According to optB86b-vdW on r2SCAN geometries, a silver-for-aluminum substitution (Ag_{Al}) in Al3Ti (I4/mmm, No. 139) (the lowest of the inequivalent sites, rich limits set by the pure elements or spontaneous vacancies, ignoring other compounds) (remark: not checked against measurements) has a dissolution energy of Ag from bulk Ag (Ti-rich) of 0.44 eV and a dissolution energy of Ag from bulk Ag (Al-rich) of 0.97 eV. At the r2SCAN on r2SCAN+rVV10 geometries level, one Ar atom in a-Si2N2O (at one cell's lowest site, centred 2.53 Å from the nearest atom of the undisturbed glass, closest contact Ar to O 2.70 Å) (remark: not checked against measurements; a learned potential made the glass) shows a ΔE_sol (free gas → dissolved state, negative if exothermic) of 0.80 eV.